Relaxed structures from a DFT study of the C vacancy at the Si core of the 90° Shockley partial in SiC (F-43m)

They can include metastable forms and reference structures, such as a clean host or a free molecule. Learned potentials proposed many of the starting structures, and made any amorphous part.

The defect in the dipole's cell (C287Si288, charge +2), relaxed in r2SCAN:
575
Lattice="15.0888 -15.1411 0.0158 16.9147 15.1411 -0.0209 0 0 12.3218" pbc="T T T"
C 12.055 -10.412 0.01
Si 13.837 -9.777 0.009
C 8.44 -7.882 0.018
C 13.822 -7.88 0.009
Si 15.608 -7.254 0.008
Si 10.234 -7.239 0.012
C 15.641 -5.362 0.011
C 20.927 -5.384 0.008
C 10.257 -5.301 0.007
Si 22.7 -4.785 0.024
Si 6.59 -4.705 0.004
Si 12.083 -4.704 0.017
Si 17.432 -4.736 0.007
C 22.752 -2.901 0.026
C 27.846 -2.914 0.007
C 12.164 -2.803 0.03
C 17.534 -2.847 0.007
Si 14.021 -2.193 0.02
C 2.619 -0.311 0.018
C 14.256 -0.306 0.031
Si 16.083 0.327 0.007
C 16.274 2.213 0.005
C 27.271 2.159 0.005
C 11.074 2.349 -0.002
Si 18.081 2.842 -0.001
Si 29.046 2.83 -0.008
Si 12.837 2.909 0.004
C 18.153 4.733 0.004
C 23.549 4.68 0.029
C 12.867 4.768 0.009
Si 25.351 5.325 0.004
Si 14.634 5.383 0.006
Si 19.95 5.351 0.006
C 9.34 7.246 -0.002
C 14.635 7.257 0.008
C 19.965 7.251 0.003
Si 11.106 7.859 0.021
Si 16.4 7.889 0.001
Si 21.752 7.88 0.006
C 11.081 9.718 0.049
C 16.361 9.775 -0.004
C 21.727 9.786 -0.005
Si 12.827 10.359 0.006
Si 18.122 10.406 -0.01
Si 10.969 0.504 0.11
Si 23.545 2.752 0.066
Si 24.523 -2.322 0.171
C 25.058 -0.499 0.606
Si 8.825 0.637 0.852
C 26.592 -0.491 1.315
C 13.056 -12.934 1.544
Si 14.816 -12.295 1.546
C 14.74 -10.405 1.547
C 20.039 -10.381 1.532
Si 16.507 -9.771 1.545
C 11.127 -7.882 1.55
C 16.492 -7.885 1.546
C 21.778 -7.886 1.539
Si 18.262 -7.253 1.545
C 18.291 -5.372 1.547
C 7.537 -5.303 1.549
Si 20.067 -4.755 1.548
Si 9.345 -4.676 1.532
C 20.148 -2.872 1.543
C 3.812 -2.825 1.548
C 9.353 -2.629 1.502
Si 5.577 -2.167 1.538
Si 16.695 -2.206 1.546
C 22.17 -0.383 1.491
C 16.928 -0.319 1.534
Si 18.76 0.31 1.503
Si 30.175 0.313 1.508
C 3.271 2.223 1.527
C 18.959 2.197 1.532
C 8.463 2.317 1.454
Si 20.796 2.8 1.536
Si 4.991 2.892 1.51
Si 15.43 2.855 1.547
Si 10.226 2.975 1.533
C 15.494 4.739 1.547
C 20.845 4.706 1.544
C 26.244 4.666 1.539
C 10.221 4.806 1.538
Si 6.698 5.403 1.51
Si 11.997 5.394 1.548
Si 17.276 5.368 1.543
C 22.663 7.247 1.55
C 17.288 7.258 1.542
Si 13.75 7.879 1.549
Si 19.067 7.885 1.54
C 13.713 9.753 1.55
C 19.035 9.782 1.534
Si 15.461 10.397 1.536
Si 20.807 10.417 1.529
C 15.371 12.282 1.523
Si 17.107 12.93 1.52
C 16.894 14.822 1.513
Si 11.131 -9.806 1.552
Si 12.929 -7.253 1.551
Si 23.547 -7.288 1.552
Si 7.539 -7.25 1.558
C 23.542 -5.444 1.561
C 12.96 -5.346 1.555
Si 25.291 -4.834 1.627
Si 14.772 -4.73 1.552
C 14.871 -2.835 1.557
Si 21.924 -2.273 1.556
Si 26.965 -2.327 1.555
Si 11.313 -2.13 1.564
C 5.339 -0.278 1.577
C 11.658 -0.269 1.649
Si 3.473 0.339 1.55
Si 13.471 0.346 1.596
C 13.641 2.228 1.553
Si 26.27 2.724 1.552
Si 22.653 5.319 1.568
C 11.989 7.25 1.559
C 25.263 -2.992 1.716
C 24.385 2.106 1.657
Si 23.92 0.231 1.87
C 29.282 -0.334 3.008
Si 21.34 0.266 3.021
Si 27.402 0.265 2.962
Si 7.592 2.945 3.014
C 7.59 4.79 3.039
C 15.723 -12.927 3.084
Si 17.469 -12.287 3.085
C 12.051 -10.42 3.088
C 17.399 -10.405 3.083
Si 13.835 -9.782 3.086
Si 19.152 -9.764 3.078
C 8.439 -7.887 3.097
C 13.822 -7.885 3.088
C 19.134 -7.894 3.083
Si 15.608 -7.257 3.087
Si 20.896 -7.275 3.082
Si 10.233 -7.242 3.087
C 15.643 -5.366 3.089
C 20.903 -5.419 3.087
C 10.249 -5.297 3.079
Si 22.669 -4.845 3.094
Si 6.617 -4.708 3.095
Si 12.081 -4.703 3.094
Si 17.432 -4.737 3.087
C 22.675 -3.02 3.092
C 27.849 -2.9 3.102
C 12.151 -2.799 3.107
C 17.532 -2.849 3.085
C 6.581 -2.729 3.089
Si 8.422 -2.316 3.076
Si 2.862 -2.203 3.084
Si 14.024 -2.191 3.1
Si 19.326 -2.225 3.081
C 2.639 -0.312 3.078
C 14.28 -0.307 3.122
C 19.544 -0.337 3.06
Si 0.827 0.323 3.065
Si 16.103 0.326 3.091
Si 6.089 0.456 3.135
C 16.283 2.212 3.084
C 21.658 2.154 3.098
C 27.246 2.164 3.064
C 5.867 2.304 3.054
C 11.031 2.302 3.079
Si 18.089 2.839 3.077
Si 29.034 2.819 3.059
Si 12.815 2.886 3.09
C 18.157 4.733 3.081
C 23.545 4.678 3.13
C 12.853 4.754 3.09
Si 25.351 5.319 3.087
Si 9.347 5.411 3.077
Si 14.627 5.375 3.087
Si 19.955 5.351 3.084
C 9.339 7.256 3.084
C 14.631 7.252 3.088
C 19.971 7.257 3.081
Si 11.109 7.855 3.105
Si 16.398 7.886 3.083
Si 21.761 7.883 3.086
C 11.091 9.704 3.131
C 16.359 9.772 3.077
C 21.741 9.808 3.075
Si 12.827 10.363 3.096
Si 18.12 10.405 3.073
C 18.026 12.295 3.061
Si 14.465 12.919 3.055
Si 10.819 0.462 3.181
Si 23.534 2.752 3.187
Si 24.356 -2.347 3.269
C 23.843 -0.514 3.734
Si 8.359 0.418 4.184
C 22.303 -0.503 4.407
C 26.734 -0.379 4.547
C 8.465 2.289 4.516
C 13.043 -12.937 4.62
Si 14.812 -12.3 4.623
C 14.736 -10.409 4.627
C 20.042 -10.379 4.619
Si 11.149 -9.784 4.63
Si 16.505 -9.775 4.624
C 11.137 -7.87 4.625
C 16.488 -7.888 4.626
C 21.781 -7.886 4.62
Si 7.538 -7.253 4.641
Si 18.259 -7.257 4.623
Si 23.548 -7.279 4.64
Si 12.935 -7.249 4.628
C 18.286 -5.378 4.627
C 23.544 -5.428 4.647
C 7.539 -5.313 4.635
C 12.966 -5.348 4.627
Si 20.06 -4.768 4.626
Si 9.351 -4.696 4.629
Si 14.775 -4.73 4.629
C 20.133 -2.895 4.624
C 3.805 -2.835 4.622
C 14.879 -2.84 4.631
C 9.37 -2.712 4.621
Si 21.906 -2.33 4.614
Si 26.959 -2.27 4.632
Si 5.56 -2.166 4.64
Si 16.699 -2.205 4.626
C 5.251 -0.287 4.625
C 16.933 -0.319 4.625
Si 3.459 0.337 4.616
Si 18.742 0.314 4.606
Si 30.155 0.311 4.567
C 3.275 2.224 4.607
C 13.64 2.229 4.63
C 18.948 2.203 4.621
Si 20.776 2.815 4.624
Si 26.34 2.804 4.637
Si 4.998 2.894 4.606
Si 10.21 2.941 4.616
Si 15.432 2.853 4.625
C 15.495 4.738 4.626
C 20.838 4.716 4.629
C 26.28 4.711 4.622
C 10.218 4.789 4.617
Si 6.704 5.398 4.59
Si 11.992 5.387 4.634
Si 17.278 5.366 4.623
C 11.989 7.245 4.642
C 17.289 7.256 4.622
C 22.66 7.252 4.631
Si 13.751 7.875 4.63
Si 19.067 7.882 4.622
C 13.717 9.747 4.629
C 19.034 9.779 4.614
Si 15.462 10.4 4.616
Si 20.806 10.412 4.618
C 15.371 12.289 4.601
Si 17.109 12.932 4.599
C 16.897 14.825 4.577
Si 25.3 -4.822 4.686
C 25.277 -2.972 4.741
Si 11.298 -2.143 4.654
C 11.57 -0.259 4.716
Si 13.448 0.35 4.66
C 24.559 2.141 4.742
Si 22.646 5.331 4.651
Si 24.988 0.258 4.955
C 7.889 -0.292 5.936
Si 8.312 -2.145 6.124
C 19.631 -0.34 6.106
C 29.364 -0.337 6.122
Si 0.824 0.324 6.149
Si 21.513 0.258 6.051
Si 27.568 0.264 6.08
Si 6.102 0.364 6.14
C 5.891 2.247 6.13
C 21.69 2.156 6.14
Si 7.599 2.919 6.089
C 7.59 4.776 6.117
C 18.033 12.3 6.143
Si 14.47 12.91 6.142
C 15.72 -12.926 6.162
Si 17.467 -12.286 6.16
C 12.055 -10.412 6.171
C 17.401 -10.4 6.162
Si 13.837 -9.777 6.169
Si 19.152 -9.748 6.154
C 8.441 -7.885 6.18
C 13.821 -7.88 6.169
C 19.14 -7.875 6.161
Si 15.608 -7.254 6.168
Si 20.908 -7.256 6.161
Si 10.237 -7.247 6.167
C 15.641 -5.362 6.171
C 20.927 -5.384 6.169
C 10.265 -5.321 6.156
Si 22.699 -4.785 6.186
Si 6.594 -4.706 6.179
Si 12.088 -4.713 6.167
Si 17.432 -4.735 6.167
C 22.751 -2.901 6.187
C 27.846 -2.913 6.168
C 6.526 -2.809 6.167
C 12.18 -2.816 6.165
C 17.534 -2.846 6.167
Si 2.874 -2.199 6.169
Si 14.033 -2.194 6.17
Si 19.336 -2.222 6.157
C 2.652 -0.309 6.164
C 14.292 -0.311 6.174
Si 16.098 0.326 6.159
C 16.28 2.213 6.165
C 27.271 2.159 6.165
C 11.08 2.358 6.16
Si 18.084 2.843 6.16
Si 23.545 2.752 6.228
Si 29.045 2.83 6.152
Si 12.835 2.912 6.17
C 18.154 4.733 6.165
C 23.549 4.68 6.191
C 12.871 4.772 6.171
Si 25.351 5.323 6.167
Si 9.347 5.4 6.154
Si 14.636 5.385 6.168
Si 19.951 5.352 6.168
C 9.34 7.248 6.162
C 14.638 7.26 6.169
C 19.966 7.252 6.164
Si 11.106 7.86 6.184
Si 16.402 7.891 6.163
Si 21.753 7.88 6.17
C 11.081 9.719 6.211
C 16.364 9.777 6.157
C 21.729 9.786 6.158
Si 12.827 10.36 6.168
Si 18.125 10.409 6.154
Si 24.522 -2.322 6.333
Si 10.934 0.517 6.324
C 25.057 -0.498 6.768
Si 8.834 0.513 7.328
C 26.591 -0.491 7.476
C 9.407 -2.736 7.62
C 8.457 2.319 7.621
C 13.057 -12.932 7.703
Si 14.818 -12.294 7.704
C 14.741 -10.404 7.707
C 20.038 -10.372 7.683
Si 11.13 -9.804 7.713
Si 16.508 -9.771 7.704
C 11.127 -7.881 7.711
C 16.491 -7.884 7.707
C 21.779 -7.886 7.696
Si 12.928 -7.252 7.711
Si 18.262 -7.252 7.703
Si 23.547 -7.287 7.713
Si 7.542 -7.239 7.723
C 18.29 -5.371 7.707
C 23.542 -5.443 7.723
C 7.547 -5.301 7.71
C 12.959 -5.347 7.714
Si 20.066 -4.755 7.709
Si 9.361 -4.666 7.68
Si 14.769 -4.729 7.712
C 20.146 -2.871 7.705
C 3.827 -2.814 7.712
C 14.871 -2.834 7.716
Si 21.923 -2.273 7.717
Si 26.965 -2.326 7.716
Si 5.608 -2.151 7.725
Si 16.695 -2.204 7.706
Si 11.337 -2.149 7.698
C 22.169 -0.383 7.653
C 5.367 -0.26 7.735
C 16.934 -0.318 7.694
Si 3.491 0.346 7.702
Si 13.51 0.335 7.73
Si 18.763 0.31 7.664
Si 30.178 0.314 7.665
C 3.271 2.227 7.682
C 13.651 2.224 7.709
C 18.961 2.198 7.693
Si 26.27 2.725 7.713
Si 20.797 2.802 7.697
Si 4.988 2.904 7.661
Si 15.432 2.855 7.707
Si 10.207 2.96 7.69
C 15.498 4.74 7.707
C 20.847 4.708 7.706
C 26.244 4.666 7.701
C 10.223 4.802 7.703
Si 22.654 5.323 7.73
Si 6.701 5.4 7.66
Si 11.994 5.391 7.71
Si 17.278 5.37 7.705
C 11.99 7.249 7.72
C 22.666 7.25 7.711
C 17.291 7.26 7.704
Si 13.75 7.879 7.71
Si 19.07 7.889 7.703
C 13.714 9.753 7.711
C 19.041 9.787 7.696
Si 15.462 10.398 7.698
Si 20.817 10.427 7.697
C 15.372 12.283 7.683
Si 17.109 12.931 7.68
C 16.899 14.823 7.664
Si 25.291 -4.833 7.788
C 11.765 -0.297 7.764
C 24.385 2.107 7.819
C 25.262 -2.992 7.878
Si 23.919 0.231 8.032
C 9.099 -0.279 9.051
Si 27.404 0.266 9.122
C 15.719 -12.925 9.242
Si 17.465 -12.285 9.242
C 17.399 -10.403 9.242
Si 13.835 -9.78 9.248
Si 19.151 -9.76 9.234
C 19.134 -7.891 9.242
Si 15.607 -7.255 9.248
Si 20.896 -7.274 9.239
Si 10.232 -7.232 9.25
C 20.903 -5.419 9.247
C 10.251 -5.299 9.241
Si 17.43 -4.736 9.248
C 17.528 -2.848 9.249
C 6.645 -2.671 9.249
Si 2.862 -2.2 9.241
Si 19.323 -2.225 9.243
Si 8.591 -2.108 9.189
C 2.631 -0.308 9.225
C 19.541 -0.337 9.224
C 29.284 -0.334 9.166
Si 0.824 0.325 9.218
Si 21.339 0.267 9.184
C 11.018 2.242 9.225
C 16.287 2.213 9.245
C 27.247 2.165 9.225
C 5.828 2.349 9.217
Si 18.091 2.841 9.238
Si 29.035 2.821 9.219
Si 12.798 2.864 9.241
Si 7.578 2.96 9.16
C 12.849 4.74 9.248
C 18.16 4.735 9.242
C 7.584 4.804 9.199
Si 25.352 5.323 9.248
Si 9.346 5.409 9.235
Si 14.623 5.368 9.246
Si 19.958 5.356 9.245
C 14.629 7.247 9.248
C 9.339 7.257 9.246
C 19.976 7.263 9.242
Si 16.397 7.884 9.243
Si 21.769 7.899 9.246
C 16.359 9.771 9.238
C 21.761 9.827 9.236
Si 18.121 10.406 9.234
C 18.026 12.296 9.221
Si 14.465 12.919 9.215
C 12.051 -10.417 9.25
C 8.441 -7.885 9.259
C 13.82 -7.881 9.251
C 15.64 -5.363 9.252
Si 22.669 -4.843 9.255
Si 12.077 -4.703 9.256
Si 6.646 -4.646 9.254
C 22.674 -3.019 9.253
C 27.849 -2.9 9.263
C 12.157 -2.802 9.268
Si 14.023 -2.189 9.261
C 14.299 -0.306 9.282
Si 16.109 0.326 9.254
Si 10.874 0.357 9.255
Si 5.994 0.503 9.344
C 21.658 2.155 9.26
Si 23.534 2.754 9.348
C 23.546 4.68 9.291
Si 11.109 7.854 9.265
C 11.091 9.703 9.292
Si 12.827 10.363 9.256
Si 24.355 -2.346 9.43
C 23.842 -0.513 9.895
Si 8.1 0.527 10.361
C 22.303 -0.503 10.569
C 26.736 -0.379 10.707
Si 30.155 0.311 10.726
C 8.44 2.325 10.703
Si 6.697 5.407 10.747
C 16.895 14.825 10.735
C 13.042 -12.936 10.78
Si 14.811 -12.299 10.784
C 14.737 -10.408 10.788
C 20.033 -10.366 10.786
Si 11.149 -9.779 10.793
Si 16.505 -9.774 10.785
C 11.136 -7.863 10.791
C 16.489 -7.888 10.788
C 21.78 -7.88 10.782
Si 18.26 -7.257 10.784
Si 23.548 -7.277 10.799
Si 7.54 -7.239 10.798
Si 12.933 -7.244 10.792
C 18.286 -5.379 10.788
C 23.544 -5.427 10.808
C 7.545 -5.302 10.795
C 12.962 -5.342 10.796
Si 20.06 -4.769 10.786
Si 25.301 -4.822 10.846
Si 9.354 -4.662 10.789
Si 14.771 -4.727 10.794
C 20.133 -2.895 10.786
C 3.803 -2.835 10.778
C 14.872 -2.835 10.8
C 9.393 -2.726 10.796
Si 21.905 -2.329 10.775
Si 26.959 -2.27 10.793
Si 5.562 -2.152 10.773
Si 11.291 -2.154 10.821
Si 16.693 -2.204 10.792
C 5.154 -0.286 10.805
C 16.926 -0.318 10.795
Si 3.407 0.335 10.786
Si 13.45 0.348 10.811
Si 18.739 0.314 10.772
C 3.255 2.227 10.772
C 13.637 2.226 10.787
C 18.947 2.204 10.783
Si 20.776 2.817 10.785
Si 26.341 2.805 10.798
Si 4.971 2.913 10.765
Si 10.2 2.916 10.754
Si 15.429 2.852 10.782
C 15.494 4.737 10.786
C 20.839 4.718 10.79
C 26.28 4.712 10.783
C 10.218 4.772 10.772
Si 22.647 5.335 10.811
Si 11.989 5.379 10.788
Si 17.277 5.366 10.783
C 11.987 7.24 10.802
C 17.289 7.256 10.782
C 22.663 7.257 10.792
Si 13.749 7.872 10.789
Si 19.068 7.883 10.781
C 13.716 9.744 10.79
C 19.035 9.778 10.774
Si 15.461 10.398 10.776
Si 20.808 10.416 10.771
C 15.369 12.287 10.761
Si 17.107 12.932 10.757
C 25.278 -2.972 10.902
C 11.586 -0.269 10.853
C 24.559 2.142 10.903
Si 24.989 0.259 11.115
C 7.774 -0.287 12.069
Si 8.295 -2.131 12.247
Si 21.513 0.257 12.212
Si 27.569 0.264 12.241
Si 7.566 2.955 12.235
C 15.714 -12.927 12.327
Si 17.46 -12.285 12.326
C 17.399 -10.4 12.327
Si 19.15 -9.747 12.322
C 19.14 -7.875 12.326
Si 20.907 -7.255 12.324
C 6.517 -2.806 12.32
Si 2.864 -2.201 12.323
Si 19.336 -2.223 12.318
C 19.63 -0.341 12.269
C 29.365 -0.337 12.283
Si 0.809 0.322 12.318
Si 6.011 0.365 12.299
C 21.69 2.156 12.301
C 5.872 2.253 12.29
C 7.582 4.794 12.289
Si 9.348 5.399 12.306
C 18.027 12.296 12.302
Si 14.47 12.909 12.302
